Calculated properties

Compound, System, Functional, Remark, ETS relative to the separated reactants [eV], Activation energy Ea referenced to the adsorbed state [eV]
amorphous TiO2 with 4.1 OH per nm², "reaction O-[C6H11]* + HfCl4 → O-HfCl3* + [C6H11]Cl at a full inhibitor layer of 3-hexyne (bound by hexyne + H* → C6H11*; 2.7 per nm²), less one molecule per cell,, 1.46 nm² cell", optB88-vdW//r2SCAN+rVV10, "not checked against measurements; from a constrained structure, not a true saddle; one patch of a glass that a learned potential made", -0.19, 1.96